First-principles data

Formula & Case & Functional & Remark & Shorter of the two Si-O distances involved in the reaction at the transition state [Å] & d_long(Si-O) of the reacting pairs at the TS [Å] & Length of the reacting Mo–O bond in the transition-state structure [Å] \\
\hline
amorphous SiO2 surface with an OH density of 4.1 nm⁻² & reaction O-[C4H12NSi]* + MoO2Cl2 → O-MoOCl2(O[C4H12NSi])* at a full inhibitor layer of bis(dimethylamino)dimethylsilane (bound by SiMe2(NMe2)2 + H* → SiC4H12N* + C2H7N; 2.1 per nm²), 1.45 nm² cell & r2SCAN+rVV10 & one patch of a glass that a learned potential made; the slab has a lower form & 1.89 & 2.09 & 2.25 \\